Q: What does r2SCAN+rVV10 with HSE06 band edges give for La on Ba's site in Ba5SnTe6 [C2/m] (site 2a at 0 0 0, in the growth that favours it most)?
A: The defect formation energy at the valence band maximum (q = +2) is -1.34 eV, the defect formation energy at the valence band maximum (q = +1) is -1.34 eV and the defect formation energy at the valence band maximum (q = 0) is 0.95 eV.

Task: estimate the r2SCAN with HSE06 band edges result for interstitial Sr in scheelite SrWO4 [I41/a] (in the growth that favours it most) (remark: further charges may be stable).
Answer: defect formation energy at the valence band maximum (q = +2) -3.29 eV, defect formation energy at the valence band maximum (q = +1) 0.76 eV and defect formation energy at the valence band maximum (q = 0) 5.58 eV